Crystal & Space group & Case & Theory & Remark & Result \\
\hline
Sb$_2$Te$_3$ & Pnma & +3% biaxial strain in the (100) plane, other dimensions held & PET-OMat-S+D3(BJ) (machine-learned potential) & - & E$_{strain}$ 12.51 meV per atom; average in-plane stress (σ$_{xx}$ + σ$_{yy}$)/2 (tensile > 0) 1.901 GPa \\
YSc$_2$InN$_4$ (yttrium scandium indium nitride) & P2/m & -1% uniaxial strain along [001] & DFT (PBE) & doubtful & mean electronic dielectric constant ε$_∞$ 10.08; n$_{avg}$ (long-wavelength limit, mean over directions) 3.175 \\
HfZr2SiO8 & I-4 & at 15 GPa & DFT (PBE) & doubtful & electron effective mass m* 1.40 mₑ \\
ZnGe$_2$SnO$_5$ & P3m1 & - & rev-vdW-DF2 & - & ρ 5.053 g cm⁻³; ⟨d$_{NN}$⟩ 2.034 Å; unit-cell parameter a 3.207 Å; cell parameter along the c axis 15.10 Å; mean distance d$_{avg}$ of the 6 nearest atoms from the Sn site 2.117 Å \\